compound	case	theory	remark	result
LaF3(0001) surface	reaction La(HCOO)3* → La vacancy + La(HCOO)3(g) at a top La atom (originally bonded to 9 F), 1.33 nm² cell	RPBE//r2SCAN+rVV10	not checked against measurements	desorption energy of the etch product 2.29 eV
substitutional C on Si sites at the (131) twin boundary of C54-TiSi2	one solute atom per 0.73 nm², with a the shortest axis and c the longest	RPBE	not checked against measurements	Rice-Wang change in the work of separation per solute atom (negative if embrittling) (solute left where the cleavage finds it) 0.13 eV
short-circuited Ru(0001)/Hf0.5Zr0.5O2(111)/Ru(0001) capacitor with a polar Pca2_1 film	6 cation planes thick, ordered alloy, hcp Ru strained to fit the film, abrupt single-domain model, polarization counted from cubic fluorite, with Al in place of all the outermost cations and 1/2 O removed for each outermost cation at its top interface, polarized away from the top interface	r2SCAN+rVV10	not checked against measurements	out-of-plane polarization in the film's middle as a share of the bulk's 103 %
AlH(N(CH3)2)2 adsorbed on Al-terminated Al3Ta(110)	-	optB88-vdW//rev-vdW-DF2	the same calculation in rev-vdW-DF2 missed its lab check on binding energies	harmonic free energy of adsorption at 10 Pa (200 °C) -1.44 eV; harmonic free energy of adsorption at 10 Pa (300 °C) -1.12 eV; harmonic free energy of adsorption at 10 Pa (400 °C) -0.81 eV